Computed values

Formula; Space group; Case; Theory; Remark; Substitution energy [eV]
niobium molybdenum nitride Nb3MoN4; No. 187; B substituting for N (next to 6 Nb), 1/16 substitution; r²SCAN+SOC; -; 1.75
IST (In3SbTe2); No. 164; Se substituting for Te, 1/8 substitution; LDA; doubtful: it includes the strain energy of another functional's geometry; -0.16
NbWMo2Te8; Pm; Se substituting for Te (site 7 of 8), 1 in 32; PET-OMat-S (machine-learned potential); doubtful: it includes the strain energy of another functional's geometry; -0.37
Sn2Sb2Te5; No. 164; Ge substituting for Sb, 1/8 substitution; rev-vdW-DF2; doubtful; -0.01
rubidium potassium gold antimonide RbKAuSb; No. 38; Sn substituting for Sb (10-fold site), 1/8 substitution; HSE06; -; 1.39
BeCu2SiTe4; No. 121; Pd substituting for Cu, 1/8 substitution; PET-OMat-S+D3(BJ) (machine-learned potential); -; 0.11
Zr3S5Se; No. 1; Te substituting for Se, 1/4 substitution; r²SCAN+D3(BJ); -; 0.91
La2Ir4InAs3; P-4m2; Ge substituting for As (8-fold site), 1 in 12; PBEsol; -; -0.05
intermetallic Ti2Mo2Rh; No. 139; Nb substituting for Mo, 1/10 substitution; MACE-MPA-0 (machine-learned potential); -; 0.07
cadmium zinc sulfide Cd3ZnS4; No. 160; Hg substituting for Zn, 1/4 substitution; r2SCAN; -; 1.28
intermetallic Y2In3; No. 43; Ga substituting for In (11-fold site), 1/18 substitution; PBEsol; -; -0.11
In7NP6; No. 8; Sn substituting for P (site 3 of 3), 1/12 substitution; PBEsol; -; 1.54
intermetallic Pd5Au2Ag; No. 55; Li substituting for Ag, 1/4 substitution; HSE06; -; -1.11
Ti2Ni2Cu2InAl; No. 115; Ta substituting for Ti (14-fold site), 1/8 substitution; HSE06; -; 0.64
Heusler MnCo2Sn; -; As substituting for Mn, 1/8 substitution; MACE-MPA-0 (machine-learned potential); -; 0.96
Ir2AuZn4; Cmmm; Al substituting for Zn (11-fold site), 1 in 16; r2SCAN; -; -1.03
HfZrCu2Sn4; P4mm; Y substituting for Zr, 1 in 4; SOGGA; -; -0.39
indium vanadate (InVO4); No. 63; Zn substituting for vanadium, 1/6 substitution; r²SCAN+rVV10; doubtful: it includes the strain energy of another functional's geometry; 9.92
nickel (Ni); -; substitutional Sc atom, 1/27 substitution; PET-OMat-S (machine-learned potential); -; -1.02
platinum boride Pt3B; No. 182; O substituting for B, 1/6 substitution; rSCAN; doubtful: it includes the strain energy of another functional's geometry; 2.44
sodium indium antimonide Na3InSb2; No. 14; Ge substituting for Sb (site 3 of 4), 1/16 substitution; r²SCAN+rVV10; -; 1.44
Hg2Ge2P3As; No. 5; N substituting for P (site 2 of 2), 1/12 substitution; PBEsol; -; 1.28
Sc6BSe5; No. 12; Br substituting for Se (site 3 of 3), 1/15 substitution; PET-OMat-S (machine-learned potential); -; 1.00
Nb3Te4; P63/m; Cu substituting for Nb, 1 in 12; rev-vdW-DF2; doubtful: it includes the strain energy of another functional's geometry; 1.22
intermetallic YNi3Cu2; No. 191; Mn substituting for Ni, 1/18 substitution; PBEsol; -; 0.65
BeGeAs2; I-42d; Te substituting for As, 1 in 20; MS0; doubtful: it includes the strain energy of another functional's geometry; 1.40
intermetallic Mg4Ag2Cu; No. 166; Ca substituting for Mg (11-fold site), 1/16 substitution; MS1; doubtful: it includes the strain energy of another functional's geometry; 0.24
platinum tin antimonide Pt5SnSb; No. 123; Si substituting for Sb, 1/4 substitution; HSE06; doubtful: it includes the strain energy of another functional's geometry; -0.99
intermetallic Nb2Pt9Al; No. 123; Au substituting for Pt (site 3 of 4), 1/18 substitution; PBEsol; -; 1.34
intermetallic Rh5Sn3; No. 65; In substituting for Sn (8-fold site), 1/12 substitution; HSE06; -; 0.43
intermetallic Hf2RhAl3; No. 166; Au substituting for Rh, 1/4 substitution; r2SCAN; -; 0.91
Ta2Pt3S2Se8; No. 2; Sb substituting for Ta, 1/4 substitution; SOGGA11; doubtful: it includes the strain energy of another functional's geometry; 2.01